DFT results

- Pb4Cd2Se3STe2 (#8): DFT (PBEsol) atomic volume 27.4 Å^3/atom
- MgGa2HfO6 (#146), ε_[11-20] = -2.4%, uniaxial: r2SCAN meta-GGA atomic volume 10.4 Å^3/atom
- PdNi (#166): DFT (PBEsol) atomic volume 12.7 Å^3/atom
- Ta4AuSiC2 (#187): PET-MAD-S 1.6 (machine-learned potential) atomic volume 14.1 Å^3/atom
- GeSi6C (#156): DFT-LDA atomic volume 17.3 Å^3/atom
- LaRu2SiAs (#107), under 4 GPa: HISS+SOC atomic volume 17.3 Å^3/atom
- In3Ga4P7 (#160): r2SCAN meta-GGA atomic volume 22.6 Å^3/atom
- MoWO6 (#85): MS0 atomic volume 13.7 Å^3/atom
- ThOsH6 (#166): r2SCAN meta-GGA atomic volume 8.7 Å^3/atom
- Zn3GaAlSe6 (#160): HSE06 hybrid DFT atomic volume 22.9 Å^3/atom
- InGa2P3 (I-4m2): GFN1-xTB (tight binding) atomic volume 23.4 Å^3/atom
- Ga3BN3As (#156): BLYP atomic volume 12.9 Å^3/atom
- Si5CGe4 (R3m), -1% uniaxial strain along [0001]: GFN1-xTB (tight binding) atomic volume 20.5 Å^3/atom
- Ti2ZrVGe2 (#115), biaxial ε_∥ = -0.5%, (001) plane: PET-OMat-S (machine-learned potential) atomic volume 16.8 Å^3/atom
- Cs2KMoBrF5 (#107), biaxial ε_∥ = +3%, (001) plane: HSE06 hybrid DFT atomic volume 25.2 Å^3/atom
- MgZnO2 (P-6m2), at 4 GPa: DFT-LDA atomic volume 10.6 Å^3/atom
- gallium antimonate (#216): r²SCAN+D3(BJ) atomic volume 24.7 Å^3/atom
- V4Ta (#166): vdW-DF-cx atomic volume 14.1 Å^3/atom
- TaRe3 (#10): DFT-LDA atomic volume 15.0 Å^3/atom
- Ag2Au (I4/mmm): HSE06 hybrid DFT atomic volume 17.6 Å^3/atom
- CdZn3Se4 (#115), biaxial ε_∥ = +0.75%, (110) plane: Stillinger-Weber (force field) atomic volume 24.1 Å^3/atom
- molybdenum diphosphide (#12), biaxial ε_∥ = -3%, (001) plane: r2SCAN meta-GGA atomic volume 14.0 Å^3/atom
- rubidium dibromoiodide (#166): r2SCAN meta-GGA atomic volume 38.3 Å^3/atom
- In2Ga3N5 (I-4m2): DFT (PBEsol) atomic volume 12.9 Å^3/atom